* Ga3InAs3Sb (Cm, monoclinic), (010) surface plane, thickness t = 6.3 Å: DFT-PBEsol electron affinity χ 4.8 eV
* In4P2AsSb (R3m, rhombohedral): SevenNet-0 (machine-learned potential) Voigt–Reuss–Hill shear modulus 15.57 GPa, E_VRH 41.61 GPa, elastic tensor component C11 63.64 GPa, elastic tensor component C12 30.56 GPa, elastic tensor component C13 29.99 GPa, elastic tensor component C33 72.17 GPa
* CuLaSrO4 (I4mm, tetragonal), neutral La-site vacancy, 35-atom supercell, elemental reference states: MACE-MPA-0 (machine-learned potential) energy of formation 9.8 eV
* hexagonal close-packed aluminum, (0001) surface plane, thickness t = 4.7 Å: DFT-PBEsol (remark: doubtful) D(E) averaged from about 0.2 eV below to about 0.2 eV above E_F 0.606 states/eV per atom